Task: estimate the r²SCAN result for a Ga atom (bonded to 4 O; 2.46 Å from the defect) at an O vacancy holding two H (charge +2; as one H on metal and a hydroxyl; the missing O was bonded to 2 In and 1 Zn; nearest metals In at 2.0 Å, Zn at 2.5 Å, Zn at 2.8 Å, Zn at 3.7 Å and Ga at 4.0 Å) in amorphous InGaZnO4 of low density (4.75 g/cm³) (remark: not checked against measurements; a learned potential made the glass; includes a lasting rearrangement of the glass; without the cell's charged background, about 0.2 eV higher per unit of positive charge; with the core hole its sign may differ).
Answer: initial-state Ga 1s core-level binding energy shift relative to the Ga average in the defect-free film 0.46 eV and initial-state ΔBE(Ga 1s) vs. the same atom without the defect 0.02 eV